We ran DFT-LDA on the yttrium chloride YCl (space group No. 166) (remark: doubtful: it includes the strain energy of another functional's geometry) and found that its E_f is -1.62 eV/atom. When GeSb₂SeTe₃ (space group No. 160) is calculated with rev-vdW-DF2, the lattice constant a is 4.224 Å, the c-axis length is 40.42 Å, the ρ_calc is 6.203 g/cc, the ⟨dNN⟩ is 2.936 Å and the average interlayer distance d is 13.47 Å. We ran r²SCAN+D3(BJ) on a neutral Ag-on-Cd antisite in Ag3Cd (space group P63/mmc) (24-atom cell) (remark: doubtful) and found that its density of states within about 0.4 eV of the Fermi energy is 0.316 states/eV per atom. When the (110) surface of cubic BAs (space group F-43m) (10.1 Å film) is calculated with LAK (remark: doubtful: it includes the strain energy of another functional's geometry), the specific surface energy is 1.61 J/m². When ordered Sc₀.₆Al₀.₄N (space group No. 12) is calculated with TPSS (remark: doubtful: it includes the strain energy of another functional's geometry), the E_f is -1.63 eV/atom. We ran MACE-MPA-0 (machine-learned potential) on a neutral oxygen vacancy defect (Vac_O) (site 2 of 4) in Hf₂SnSiO₈ (space group No. 35) (24-atom simulation cell, with respect to the elemental phases) and found that its defect formation energy is 4.87 eV. When a neutral selenium-on-sulfur antisite defect (Se_S) (site 3 of 4) in WSSe (space group No. 156) (36-atom simulation cell, with respect to the elemental phases) is calculated with DFT-LDA (remark: doubtful: it includes the strain energy of another functional's geometry), the defect formation energy is 0.83 eV. We ran rVV10 on a neutral tungsten-on-molybdenum antisite defect (W_Mo) (site 2 of 3) in WMo₃S₄Te₄ (space group No. 156) (36-atom host supercell) and found that its average displacement of first-nearest-neighbor atoms away from the defect site is -0.010 Å and its greatest distance moved by any host atom is 0.014 Å.